{"compound": "bare zinc-blende ZnS(110)", "system": "Br atom (bonded to Zn of the surface; accepting an H bond from S) of reacted HBr (split into Br (on Zn) and H (on S)), adsorbed at a surface density of 0.82 × 10¹⁴ per cm²", "method": "r²SCAN ΔSCF on r²SCAN+rVV10 geometries", "remark": "its lab check passed, but had no case like this; other products may be lower", "Br 3d5/2 core-level binding energy (CLBE, from the surface's pre-adsorption vacuum level, aligned to one measured peak) [eV]": 73.63}
{"compound": "(2×2)-O_fcc/Ir(111) at θ_O = 0.25", "system": "Br atom (bonded to 3 Ir of the surface; Br-surface Ir 2.60 to 2.62 Å) of reacted SiBr4 (split into Br2Si (on Ir and O) and 2 × Br (on Ir)), adsorbed at a surface density of 0.98 × 10¹⁴ per cm²", "method": "PBEsol ΔSCF on r²SCAN+rVV10 geometries", "remark": "its lab check passed, but had no case like this; other products may be lower", "E_B(Br 3d5/2) (E_F = 0, calibrated to one experimental line) [eV]": 69.14}